Task: estimate the GGA-PBEsol result for the band of the O-H stretch of weakly hydrogen-bonded OH bonded to Si (the higher in wavenumber of 2 such; 2 modes per cell) at the reacting site after the step O-SiMe3* + AlCl3 → O-AlCl2* + SiMe3Cl (earlier: SiMe3(NMe2) binds at O-H and loses NMe2 as HNMe2) on α-cristobalite SiO2(101) with a single-silanol density of 4.9 nm⁻² (in-plane cell area of 1.6 nm²) (remark: such values missed their lab check in r2SCAN+rVV10; the product may have lower forms).
Answer: intensity-weighted centroid of the harmonic frequencies 3566 cm^-1

Task: estimate the GGA-PBEsol result for the band of the rock of CH3 bonded to N (mixed with the antisymmetric N-C stretch of CH3 bonded to N; the 3rd highest in wavenumber of 3 such; one mode per cell) at the reacting site after the step Hf(NMe2)4 → Hf(NMe2)3* + NMe2* on Ru(0001), with a quarter layer of O in hcp hollows (2×2) (1.0 nm² cell) (remark: such values missed their lab check in r2SCAN+rVV10; the product may have lower forms).
Answer: wave number (harmonic) 999 cm^-1

Task: estimate the r2SCAN+rVV10 result for the band of the O-H stretch of hydrogen-bonded OH bonded to two Al (one mode per cell) at the reacting site before the step Ru(chd)(CO)3 → Ru(chd)(CO)2* + CO (chd = 1,3-cyclohexadiene) on hydroxylated α-Al2O3(0001) (15.3 bridging OH/nm²) (in-plane cell area of 1.4 nm²) (remark: such values missed their lab check in r2SCAN+rVV10).
Answer: wave number (harmonic) 3584 cm^-1 and harmonic wavenumber after deuteration (H → D) 2609 cm^-1

Q: What does RPBE at r2SCAN's lattice give for a defect pair of vanadium substituting for Si and a C-on-Si antisite defect in 4H-silicon carbide (4H polytype, charge +1, Cs symmetry, local vibrational mode: the 2nd highest of 6 found about its light atoms, mostly of atoms other than the defect's C, in a phonon gap) (remark: its lab check passed, but had no case like this; the defect has a further local mode, which wasn't calculated)?
A: The wave number within the harmonic approximation is 718 cm^-1.

Q: What does r2SCAN+rVV10 give for the band of the Si-O stretch of OH bonded to Si (mixed with the bend of OH bonded to Si; motion of the slab's own bonds; the lower in wavenumber of 2 such; one mode per cell) at the reacting site after the step H2O(g) → OH* + H* (at the two atoms of one dimer (bare Si and bare Ge)) on otherwise hydrogen-saturated 2×1 silicon (001) surface (in-plane cell area of 2.4 nm²) (remark: the product may have lower forms)?
A: The wave number (harmonic) is 794 cm^-1 and the harmonic wavenumber after deuteration (H → D) is 625 cm^-1.

Task: estimate the rev-vdW-DF2 result for the band of the symmetric Mo-O stretch of O bonded to C and two Mo (mixed with the skeletal bend at O bonded to C and two Mo; one mode per cell) at the reacting site after the step OMe* → H2C=O* + H* (earlier: OMe is adsorbed alone) on pristine Mo(110) slab (in-plane cell area of 1.1 nm²) (remark: such values missed their lab check in r2SCAN+rVV10; the product may have lower forms).
Answer: wave number (harmonic) 469 cm^-1

Q: What does GGA-PBEsol give for the band of the bend of OH bonded to Ga and In (the higher in wavenumber of 2 such; one mode per cell) at the reacting site after the step O-SiH3* + H2O → O-SiH2(OH)* + H2 (earlier: SiH3(NiPr2) binds at O-H and loses NiPr2 as HNiPr2) on amorphous InGaZnO4 with 6.9 OH per nm² (1.2 nm² cell) (remark: such values missed their lab check in r2SCAN+rVV10; one small patch, and a learned potential made the glass; the product may have lower forms)?
A: The wave number (harmonic) is 1127 cm^-1.

Task: estimate the r2SCAN+rVV10 result for the band of the symmetric Ga-C stretch of CH3 bonded to Ga (one mode per cell) at the reacting site after the step GaMe3 → GaMe2* + Me* on pristine Ir(111) slab (in-plane cell area of 1.0 nm²) (remark: such values missed their lab check in r2SCAN+rVV10; the product may have lower forms).
Answer: wave number (harmonic) 506 cm^-1 and harmonic wavenumber after deuteration (H → D) 469 cm^-1

Q: What does r²SCAN give for the Li–Ga complex (Li_i–Ga_As) in zincblende gallium arsenide (charge -1, C3v symmetry, local vibrational mode: the 2nd highest of 3, 2-fold degenerate)?
A: The wave number within the harmonic approximation is 356 cm^-1, the harmonic mode frequency ω (64-site supercell, Brillouin zone sampled at one point) is 358 cm^-1 and the harmonic mode frequency ω (defect Li as ⁶Li instead of ⁷Li) is 381 cm^-1.

Task: estimate the RPBE result for the O–Al complex (O_i–Al_Ge) in diamond-cubic germanium (at the measured lattice, charge -1, Cs symmetry, local vibrational mode: the highest of 4, shared by the defect's Al and O).
Answer: harmonic mode frequency ω (64-site supercell, Brillouin zone sampled at one point) 879 cm^-1

Task: estimate the GGA-PBEsol result for the band of the rock of CH3 bonded to C (mixed with the C-C stretch of CH3 bonded to C; 2 modes per cell) at the reacting site after the step N-H* + Ru(EtCp)(dmpd) → N-Ru(EtCp)* + Hdmpd (dmpd = 2,4-dimethylpentadienyl) on β-Si3N4(0001) with NH2 and NH coverages of 6.0 and 6.0 nm⁻² (in-plane cell area of 1.5 nm²) (remark: such values missed their lab check in r2SCAN+rVV10; the product may have lower forms).
Answer: intensity-weighted centroid of the harmonic frequencies 1045 cm^-1

Task: estimate the rev-vdW-DF2 result for the band of the Mo-F stretch of F bonded to Mo (one mode per cell) at the reacting site after the step MoF6 → MoF5* + F* on pristine W(110) slab (in-plane cell area of 1.1 nm²) (remark: such values missed their lab check in r2SCAN+rVV10; the product may have lower forms).
Answer: wave number (harmonic) 601 cm^-1